DFT results

At the rev-vdW-DF2//r²SCAN+rVV10 level, the reaction HfCl4 → HfCl3* + Cl* on amorphous Al2O3 with 7.2 F per nm² (1.11 nm² cell) (remark: not checked against measurements; one patch of a glass that a learned potential made; the slab has a lower form) shows a final-state energy with products adsorbed, relative to reactants at infinite separation of -1.45 eV.
At the r²SCAN+rVV10 level, polar orthorhombic (Pca21) ZrO2 with Ti on 18.8% of the cation sites (stress-free, one quasi-random Zr26Ti6O64 cell, single domain, axis 1 the long one and 3 along the polarization as counted from fluorite) (remark: not checked against measurements) shows an elastic stiffness constant C11 of 166 GPa, an elastic stiffness constant C22 of 328 GPa, an elastic stiffness constant C33 of 320 GPa, an elastic stiffness constant C23 of 78 GPa, an elastic stiffness constant C13 of 3 GPa and an elastic stiffness constant C12 of 37 GPa.
According to transition-state theory on ωB97M-V//r²SCAN+rVV10 with a CCSD(T) cluster correction, the etch step (*Si)2SiCl2 + Cl2(g) → (*Si)SiCl3 + *SiCl (Cl2 breaking the Si-Si back bond; once the site has reacted with 1 Cl2) on Si(100)-(2×1) slab fully Cl-capped at the dimers, one Cl per dimer atom (1.18 nm² cell) (remark: r2SCAN+rVV10 missed its lab check on barriers; a lower path may exist; includes the strain of a crowded layer) has a log10 r (r in s⁻¹ per free site) from the gas phase at 1 Torr, 25 °C of -7.2, a log10 r (r in s⁻¹ per free site) from the gas phase at 1 Torr, 250 °C of -3.2, a log10 r (r in s⁻¹ per free site) from the gas phase at 1 Torr, 600 °C of -0.9, a base-10 logarithm of the forward rate constant in s⁻¹ at 25 °C, with the adsorbed state as the initial state of -0.7 and a base-10 logarithm of the forward rate constant in s⁻¹ at 250 °C, with the adsorbed state as the initial state of 4.6.
At the r²SCAN+rVV10 level, the reaction Ru(tmm)(CO)3 → Ru(tmm)(CO)2* + CO (Ru(tmm)(CO)3 = tricarbonyl(trimethylenemethane)ruthenium) at a full inhibitor layer of butyl(dimethylamino)dimethylsilane (bound by SiMe2(nBu)(NMe2) + H* → SiC6H15* + C2H7N; 2.1 per nm²), less one molecule per cell, on amorphous SiO2 with 4.1 OH/nm² (1.45 nm² cell) (remark: one patch of a glass that a learned potential made; the slab has a lower form) shows a TS bond length of the reacting Ru–O pair of 2.72 Å and a TS bond length of the reacting Ru–C pair of 2.75 Å.
According to LDA, polar orthorhombic (Pca21) Hf0.5Zr0.5O2 with Al on 6.25% of the cation sites, compensating vacancies on 1.56% of the O sites and uncompensated vacancies on 1.56% of the O sites (stress-free, one quasi-random Hf15Zr15Al2O62 cell, uniform polarization reversal with oxygen crossing the cation planes, through Pbcm) (remark: not checked against measurements) has a ferroelectric switching barrier of 137.7 meV per formula unit, an energy of the switched state referenced to the as-built state, dopants staying on the same sites of 31.5 meV per formula unit and a switched charge density along c divided by two (P_s) of 69.9 μC/cm2.
At the r²SCAN on r²SCAN+rVV10 geometries level, a C atom (bonded to H and 2 C; one of 3 alike) of intact adsorbed benzaldehyde on bare TiN(100) (coverage 0.86 per nm²) shows an initial-state Bader charge of C (no core hole) of -0.11 e, a QTAIM charge of C in the presence of the core hole, including the hole's charge of -1.26 e, an extra electrons in the adsorbate's Bader volumes with the core hole relative to the ground state (overestimate of charge transfer) of 0.77 and a highest minus lowest initial-state C 1s core-level shift (CLS) among like atoms of 0.35 eV.
At the r2SCAN level, an In atom (bonded to 5 O; 3.80 Å from the defect) at interstitial H (charge +1; as a hydroxyl; nearest metals Zn at 2.3 Å, Zn at 2.5 Å, Zn at 2.5 Å, In at 2.6 Å and Ga at 2.7 Å) in amorphous In-Ga-Zn-O (In:Ga:Zn = 1:1:4) (remark: not checked against measurements; a learned potential made the glass; without the cell's charged background, about 0.2 eV higher per unit of positive charge; with the core hole its sign may differ) shows an initial-state ΔBE(In 1s) vs. the In mean in the defect-free film of -0.36 eV and an initial-state In 1s core-level binding energy shift relative to the same atom in the defect-free structure of 0.01 eV.
According to r²SCAN+rVV10, the reaction Si3H8(g) → Si2H5* + SiH3* (dissociative adsorption) at the two atoms of one dimer (bare Ge and bare Ge) on hydrogen-passivated (2×1) reconstruction of the germanium (001) surface, outside the reaction site (2.56 nm² cell) has a ZPE correction to the activation barrier, relative to the adsorbed state of 0.02 eV, a zero-point energy correction to the transition-state energy relative to the separated reactants of 0.04 eV and a ZPE(adsorbed state before reaction) − ZPE(separated reactants) of 0.02 eV.
At the r²SCAN-D4//ωB97X-D3(BJ) level, the reactant complex of the gas-phase reaction Si(CH3)3(NHSi(CH3)3) + B(OH)(OSiH3)2 → Si(CH3)3(OB(OSiH3)2) + Si(CH3)3(NH2) (singlet; second reactant: a molecular model of boron's hydroxyl; surface modeled: silica) (remark: not checked against measurements) shows a ΔH(298 K) relative to separated reactants of -38.4 kJ mol⁻¹.
According to rev-vdW-DF2, the elementary step P2* → 2 P* on NiSi(111) with mixed Ni/Si termination (remark: this method missed its lab check) has an E_a from the adsorbed reactant of 0.40 eV.
According to PBE0-D3(BJ)//ωB97X-D3(BJ), the SiCl3⁻ + O2CH channel of dissociative attachment to SiCl3(O2CH) in the gas phase (remark: not checked against measurements) has a 0 K thermochemical limit for the reaction of 1.93 eV.
At the harmonic transition-state theory on r²SCAN+rVV10//rev-vdW-DF2 level, the reaction Nb(N(CH3)2)5* + H* → Nb(N(CH3)2)4* + HN(CH3)2* on Si-terminated NbSi2(10-12) (remark: the same calculation in rev-vdW-DF2 missed its lab check on barriers; the saddle is only one stage's, and another may be higher; DFT didn't follow the whole path) shows a log10 of the forward rate coefficient in s⁻¹ per surface site at 200 °C, for unit coverages of the reactants of 7.7, a log10 of the forward rate coefficient in s⁻¹ per surface site at 300 °C, for unit coverages of the reactants of 8.6, a log10 of the forward rate coefficient in s⁻¹ per surface site at 400 °C, for unit coverages of the reactants of 9.2 and a common logarithm of the rate constant of the back reaction in s⁻¹ per site, at 300 °C and unit coverages of -4.6.